With PET-OMAD-S (machine-learned potential), we obtain for Se substituting for S (next to 1 Cd and 3 Zn) in CdZnS2 (P3m1) (1 in 18) a ΔE_sub of 0.17 eV.

With PBE+D3(BJ), we obtain for S_{Se} (site 1 of 4) in NbW₂MoSe₈ (No. 25) (1 out of 16) a ΔE_sub of -0.54 eV.